Simulation summary

Compound & Space group & Case & Theory & Remark & Maximum zone-center phonon frequency (no LO-TO splitting) [cm^-1] \\
\hline
monoclinic Ge3Si & P2_1/m & +2% biaxial (001) strain at constant perpendicular cell length & DFT-LDA & without LO-TO splitting & 452 \\
trigonal CuAuInSn2 & P3m1 & - & DFT-LDA & without LO-TO splitting & 193 \\
GeSi3O8 & Cmmm & - & GGA-PBEsol & without LO-TO splitting & 900 \\
monoclinic K2AcBiTe4 & P2/m & - & PET-MAD-S 1.6 (machine-learned potential) & without LO-TO splitting & 133 \\
Ir6GaAl5 & Cmmm & - & SevenNet-0 (machine-learned potential) & without LO-TO splitting & 383 \\
tetragonal LaRu2Zn2C & P4/mmm & - & GGA-PBEsol & without LO-TO splitting & 493 \\
MnPdNiGa & I-4m2 & - & PET-OMat-S (machine-learned potential) & without LO-TO splitting & 234 \\
trigonal BaTaCoO6 & P312 & - & GGA-PBEsol & without LO-TO splitting & 734 \\
WInO4 & Cmmm & - & GGA-PBEsol & without LO-TO splitting & 786 \\
monoclinic YMnIn & C2/m & - & PET-OMat-S (machine-learned potential) & without LO-TO splitting & 318 \\
CaNb2In4 & I4/mmm & - & PET-OMat-S (machine-learned potential) & without LO-TO splitting & 209 \\
Sc10MnRu & P-1 & - & MACE-MPA-0 (machine-learned potential) & without LO-TO splitting & 228 \\
Eu3Mg4Y & P4/mmm & - & SevenNet-l3i5 (machine-learned potential) & without LO-TO splitting & 169 \\
rhombohedral lithium bismuthate & R3c & same cell size and shape as LiNbO3 & GGA-PBEsol & without LO-TO splitting & 669 \\
NiAuPd3Ga & P-6m2 & - & PET-OMat-S (machine-learned potential) & without LO-TO splitting & 232 \\
tetragonal Lu3Rh2Pt & P4/mmm & - & PET-OMAD-S (machine-learned potential) & without LO-TO splitting & 145 \\
Sr6IrO & P-31m & - & SevenNet-l3i5 (machine-learned potential) & without LO-TO splitting & 243 \\
tetragonal NaMgSb & P4/nmm & +1% uniaxial deformation along [110] & GGA-PBEsol & without LO-TO splitting & 278 \\
tetragonal Y3Fe2Au & P4/mmm & - & PET-OMat-S (machine-learned potential) & without LO-TO splitting & 191 \\
Ca6Ga2O & Fm-3m & - & HISS & without LO-TO splitting & 321 \\
orthorhombic Sr2AuIn & Amm2 & - & MACE-MPA-0 (machine-learned potential) & without LO-TO splitting & 124 \\
monoclinic La3Cu2Li4 & C2/m & - & GGA-PBEsol & without LO-TO splitting & 340 \\
MgPb3Sn2Te6 & P3m1 & - & vdW-DF2 & without LO-TO splitting & 173 \\
rhombohedral Y2SiSe & R-3m & - & HSE & without LO-TO splitting & 310 \\
monoclinic ScInTa2O8 & P2 & - & SevenNet-l3i5 (machine-learned potential) & without LO-TO splitting & 785 \\
tetragonal Pb4HgTe5 & I4/mmm & - & GFN1-xTB (tight binding) & without LO-TO splitting & 163 \\
tetragonal MnRh2In & P4/mmm & -2% isotropic strain within the (001) plane & r²SCAN & without LO-TO splitting & 252 \\
cubic NbFe3Te4 & P-43m & - & PET-OMat-S (machine-learned potential) & without LO-TO splitting & 225 \\
trigonal Hg3Se2Te & P31m & - & Stillinger-Weber (force field) & without LO-TO splitting & 211 \\
tetragonal Y2AuPd3 & P4mm & - & r²SCAN & without LO-TO splitting & 169 \\
tetragonal La2FeAlO6 & P4/mmm & - & MACE-MPA-0 (machine-learned potential) & without LO-TO splitting & 567 \\
orthorhombic NbV2CrN4 & Cmmm & - & PET-OMat-S (machine-learned potential) & without LO-TO splitting & 595 \\